Simulation summary

Mo$_{5}$TaTi$_{2}$ (P4$_{2}$/mmc) / DFT-LDA / mean density of states in a window of roughly ±0.4 eV centred on E$_{F}$ 1.051 states/eV per atom
Bi$_{2}$Zn$_{2}$InTl (Cm) / DFT-LDA / mean density of states in a window of roughly ±0.4 eV centred on E$_{F}$ 0.411 states/eV per atom
IrTi$_{2}$WO$_{8}$ (Cmm2), uniaxial strain ε = +0.75% along [001] / r²SCAN / mean density of states in a window of roughly ±0.4 eV centred on E$_{F}$ 0.239 states/eV per atom / E(ε) − E(0) 0.457 meV/atom / longitudinal stress in uniaxial tension (+) or compression (−) 1.886 GPa
La3Ni2S6 (I4/mmm) / vdW-DF3-opt2 / mean density of states in a window of roughly ±0.4 eV centred on E$_{F}$ 0.570 states/eV per atom
Co$_{8}$Ru$_{4}$W$_{2}$MoNb (I4mm) / v2-sregTM / mean density of states in a window of roughly ±0.4 eV centred on E$_{F}$ 0.822 states/eV per atom
Nb$_{6}$Ti$_{7}$ (R$\bar{3}$m) / r²SCAN / mean density of states in a window of roughly ±0.4 eV centred on E$_{F}$ 1.540 states/eV per atom
CoFeY$_{2}$Ge$_{4}$ (C2), (001) biaxial strain, ε = +1.5% / HSE / mean density of states in a window of roughly ±0.4 eV centred on E$_{F}$ 0.453 states/eV per atom
YNiAl3 (Pnma), -0.75% uniaxial strain along [010] / r²SCAN / mean density of states in a window of roughly ±0.4 eV centred on E$_{F}$ 0.420 states/eV per atom / E(ε) − E(0) 0.555 meV/atom / longitudinal stress in uniaxial tension (+) or compression (−) -1.258 GPa
CrCu$_{2}$SiSe$_{4}$ (Pmn2$_{1}$), (100) biaxial strain, ε = +3.6% / GGA-PBEsol / mean density of states in a window of roughly ±0.4 eV centred on E$_{F}$ 0.406 states/eV per atom / spin polarization near the Fermi level 94.92 % / largest atomic spin magnetic moment 3.354 μB / E(ε) − E(0) 15.63 meV/atom / mean biaxial stress (tension positive) 3.350 GPa
Mo$_{3}$HfSe$_{2}$Te$_{6}$ (P3m1), uniaxial strain ε = +2.4% along [0001] / GGA-PBEsol / mean density of states in a window of roughly ±0.4 eV centred on E$_{F}$ 0.239 states/eV per atom
Ta$_{4}$Sn$_{4}$TeSe$_{3}$ (I4mm), (001) biaxial strain, ε = -2% / r2SCAN+D3(BJ) / mean density of states in a window of roughly ±0.4 eV centred on E$_{F}$ 0.473 states/eV per atom / mean biaxial stress (tension positive) -3.387 GPa
AlNi$_{12}$Si$_{3}$ (P4/mmm), uniaxial strain ε = +3% along [001] / r²SCAN / mean density of states in a window of roughly ±0.4 eV centred on E$_{F}$ 0.745 states/eV per atom / E(ε) − E(0) 6.031 meV/atom / longitudinal stress in uniaxial tension (+) or compression (−) 6.430 GPa